ZrCaSb2 in R3m, no. 160 by MACE-MPA-0 (machine-learned potential) -> compression modulus 50 GPa
Ba9TeSe2 in C2/m by PET-OMAD-S (machine-learned potential) -> S-wave velocity of the polycrystalline material 1.197 km s⁻¹, Debye temperature ΘD from the average sound velocity 106.3 K
InW2Si3 in P4mm, no. 99 by HSE03 -> electronic density of states near the Fermi level (within about 0.2 eV) 0.322 states/eV per atom
Ni3RbCs2H9 in R-3m, no. 166 by r2SCAN+rVV10 -> heat of formation -0.1 eV per atom
Ca2CO4 in Pnma, on the lattice of Ca2SiO4 by r2SCAN+D3(BJ) (remark: without LO-TO splitting) -> highest-frequency Γ mode without LO–TO splitting 986 cm^-1
NiIrNb6 in Pm-3, no. 200 by hybrid DFT (HSE06) -> calculated bandgap 0.0 eV
Ni2CaSi in P63/mmc, no. 194 by DFT (PBEsol) -> heat of formation -0.6 eV per atom
Cs3H2F in Immm, no. 71, biaxially strained by +0.75% in the (001) plane by r2SCAN+D3(BJ) -> calculated Eg (direct) 3.195 eV